DFT results

crystal & symmetry & theory & volume per atom [Å3/atom] \\
\hline
SiAs (silicon arsenide) & R3m & r²SCAN+rVV10 & 22.8 \\
(OF2)(CF4) & Cmm2 & HSE06+D3 & 16.8 \\
Na2LuIn3Te6 & P-3m1 & r²SCAN+rVV10 & 29.7 \\
PdCdAs & I4/mmm & r²SCAN & 18.9 \\